Computed values

## Ba4Ta3VO12 (Im-3m)
r²SCAN+U results
total magnetic moment per atom: 0.10 μB per atom

## PbCu6O2(SeO3)2Cl5 (C2/m, no. 12)
r²SCAN+U+rVV10 results
energy above the convex hull: 13 meV per atom
ρ: 4.70 g/cc
formation energy per atom including spin-orbit coupling: -0.891 eV per atom
observed: density = 4.606 g/cm³ (allochalcoselite, monoclinic, calculated from X-ray cell)